Simulation summary

Crystal & Symmetry & Theory & V/N [Å³ per atom] \\
\hline
Co$_2$LiO$_6$V & Cmc2$_1$, #36 & r2SCAN+U & 10.2 \\
BeO$_4$V$_2$ & I4$_1$/a, #88 & r2SCAN+U & 9.1 \\
AlGeSi$_4$Y$_3$ & I4$_1$md, #109 & r2SCAN & 20.0 \\
CsHf$_2$O$_6$Y & P$\bar{4}$, #81 & r2SCAN0 & 18.7 \\